At the r2SCAN0 level, TiSi₂C₃ (P3m1, #156) (at 10 GPa) shows a theoretical band gap Eg of 2.87 eV.

According to DFT (r2SCAN), LaLu₃O₆ (R3, #146) has a formation energy of -3.78 eV per atom.